Computed values

La3MnGaS7 (P6_3), T/K = 600 by r²SCAN => median mean free path of heat carriers 29 nm, median group velocity of heat-carrying phonons 2.4 km/s, median phonon scattering time for heat-carrying modes 7.6 ps